Simulation summary

According to PET-MAD-S 1.6 (machine-learned potential), ordered InP0.5Sb0.5 (P3m1) has a formation enthalpy of -0.2 eV per atom.
At the DFT-r2SCAN level, Mg3SnSe2Te2 (R3m) (-2.4% (11-20) biaxial strain) shows a harmonic average of the effective mass of holes over crystal directions of 0.466 m₀, an E_strained − E_unstrained of 9.819 meV/atom and a mean biaxial stress (tension positive) of -2.686 GPa.
According to GFN1-xTB (tight binding), WTi2S2Se4 (P3m1) (-3% (0001) biaxial strain) (remark: doubtful: it relaxed to a cell whose proportions differ from the given one's by over 8%) has an atomic volume of 18 Å3/atom.
According to DFT-r2SCAN, C15H10O2 (P-1) (remark: doubtful) has a conduction-band effective mass of 3.43 m₀.